When rhombohedral La₃BiO₆ (R3̄) is calculated with DFT-r2SCAN, the crystal density is 6.61 g/cc, the decomposition energy (negative if stable) is 56 meV per atom and the energy of cohesion is 6.17 eV per atom.
When monoclinic AgCrP₂S₆ (C2/c) is calculated with r2SCAN+rVV10, the crystal density is 3.41 g/cc, the decomposition energy (negative if stable) is 12 meV per atom and the energy of cohesion is 3.74 eV per atom.
We ran DFT-HSE06 on cubic Ga₇AlP₈ (F4̄3m) and found that its calculated Eg is 2.26 eV.
When the (331) facet of cubic Nd₂Sn₂O₇ (Fd3̄m) is calculated with DFT-r2SCAN (remark: may be polar), the γ_surf is 1.59 J/m².
We ran r2SCAN+U on the (101̄4) facet of rhombohedral Mg₃MoO₆ (R3) (remark: may be polar) and found that its γ_surf is 1.19 J/m².
We ran an optimally tuned hybrid (PBE-based) on Ag2ZrTeO6 (R-3) and found that its optimally tuned short-range exact-exchange fraction is 43.0 % and its spread Ω of the Wannier function used in the optimal tuning is 0.71 Å².
We ran DFT-r2SCAN on rhombohedral TaNb₂C₂ (R3̄m) and found that its cell volume per atom is 12.9 Å³/atom.
We ran r2SCAN with spin-orbit coupling on wurtzite-stannite Cu₂MgSiSe₄ and found that its electronic band gap Eg at the r²SCAN+SOC level is 1.32 eV.
We ran DFT-r2SCAN on Zr16Ta8CuC16 (P-1) (no spin) and found that its E_form is -0.76 eV per atom.
When orthorhombic Th₅Al₆ (Cmmm) is calculated with DFT-r2SCAN, the cell volume per atom is 26.1 Å³/atom.
When F in an interstitial position in monoclinic Ca₄Ni₃(CN)₂C (C2/m) is calculated with DFT (LDA), the Eb of one added F atom is 4.71 eV, the relaxation volume Ω_rel of an interstitial fluorine atom is 15.8 Å³ and the change in total magnetization of the cell upon insertion of one F atom is 0.00 μB.
When DyCoGa (Pnma) is calculated with r2SCAN, from the Fermi surface, the average plasma frequency is 2.35 eV.
When La2ZnTiO6 (P21/c) is calculated with NEVPT2, the E(³T_2) of Ni²⁺ is 1.069 eV, the Ni²⁺ ³T_1(F) absorption band energy is 1.81 eV and the energy of the ³T_1(³P) absorption band of Ni²⁺ is 3.39 eV.
We ran DD-r2SCANH with spin-orbit coupling on monoclinic ZnSbO₂Cl (P2₁/m) and found that its calculated Eg is 4.72 eV.
When Se in an interstitial position in triclinic Bi₇Ta₃O₁₈ (P1) is calculated with the study of a defect (r2SCAN, against HSE06's band edges), the formation energy of the defect with the Fermi level at mid-gap, under growth conditions that favour it is 2.70 eV and the interstitial formation energy at mid-gap (elemental reference) is 2.48 eV.
When the (21-30) surface of Zr2RuAl3 (P63/mmc) is calculated with DFT-r2SCAN, the γ_surf is 1.90 J/m².
We ran DFT-r2SCAN on cubic Pt₃O₄ (Pm3̄n) and found that its compression modulus is 240 GPa.
We ran DFT-r2SCAN on the (101̄7) facet of rhombohedral SmThN₂ (R3̄m) and found that its γ_surf is 1.38 J/m².
When tetragonal Ba₃Zr₂O₇ (I4/mmm) (gap: HSE06) is calculated with the Bethe-Salpeter equation (on r2SCAN's bands, from HSE06's gap), the E_opt (lowest bright exciton, band gap from HSE06) is 4.57 eV.
We ran DFT-r2SCAN on the (101̄) facet of monoclinic CaAl₂O₄ (P2₁) and found that its γ_surf is 1.17 J/m².
We ran DFT-HSE06 on Ra2Ta2O7 (Cmcm) and found that its net magnetic moment μ is 0.00 μB/atom.
We ran G0W0 from r2SCAN (with r2SCAN's spin-orbit coupling added) on Ag2SiF6 (C2/m) and found that its calculated lowest direct G₀W₀ quasiparticle gap including SOC is 6.20 eV and its calculated G0W0+SOC direct–fundamental gap difference is 0.16 eV.
We ran DFT-r2SCAN on alpha-NbPt₃ and found that its compression modulus is 271 GPa.
We ran r2SCAN+rVV10 on S2I2O11 (P21/c) and found that its E_form is -0.81 eV per atom.